Calculated properties

| Compound | Symmetry | System | Functional | Largest lasting moment of a d shell in the paramagnet [μB] | Largest instantaneous moment of a d shell [μB] |
|---|---|---|---|---|---|
| Heusler MnFe$_2$Si | - | +1% biaxial strain in the (001) plane | PBEsol+DMFT | 2.660 | 3.007 |
| Fe$_3$PtNi$_4$ | C2/m | -4.5% biaxial strain in the (010) plane | PBEsol+DMFT | 2.275 | 2.600 |